{"compound": "molybdenum mononitride (10-10)", "space_group": "P63/mmc", "method": "r2SCAN", "WF [eV]": 4.8, "experiment": "MoN (phase not stated): work function 5.33 eV (capacitor top electrode material)"}
{"compound": "IrLaSi3 (110)", "space_group": "I4mm", "method": "r2SCAN", "WF [eV]": 4.0}
{"compound": "Pt4Rh5 (301)", "space_group": "I4/mmm", "method": "r2SCAN", "WF [eV]": 5.3}
{"compound": "VNiGe", "space_group": "Pnma", "system": "(111) surface", "method": "r2SCAN", "WF [eV]": 4.8}